Computed values

r²SCAN predicts that Hf2Pt2InSb (I-42d) has an elastic stiffness coefficient c33 of 225.6 GPa, an elastic stiffness coefficient c44 of 77.18 GPa, a VRH Poisson's ratio of 0.302, an aggregate compressional wave velocity V_P of 4.346 km s⁻¹, a polycrystalline transverse sound velocity of 2.316 km s⁻¹ and a Debye temperature derived from elastic moduli of 278.1 K.